Simulation summary

silica(001) (I4̄2d) on thorium dioxide (111)
functional: r2SCAN+rVV10 with HSE06 band edges
VBO (SiO₂ − ThO₂): -1.41 eV
CBO (SiO₂ − ThO₂): 0.384 eV

P-4m2 AlGaAs2(100) [zincblende (110)] on R-3m RbLaO2(10-14), fit 2
functional: r2SCAN+rVV10 with HSE06 band edges
VBO (AlGaAs₂ − RbLaO₂): 1.29 eV
CBO (AlGaAs₂ − RbLaO₂): -1.71 eV

P-3m1 HfS2(0001) on F-43m AlP(110)
functional: r2SCAN+rVV10 with HSE06 band edges
VBO (HfS₂ − AlP): -0.502 eV
CBO (HfS₂ − AlP): -0.921 eV

cuprous oxide (111) on Ba₄Ta₂O₉(0001)
functional: r2SCAN+rVV10 with HSE06 band edges
VBO (Cu₂O − Ba₄Ta₂O₉): 1.83 eV
CBO (Cu₂O − Ba₄Ta₂O₉): -1.82 eV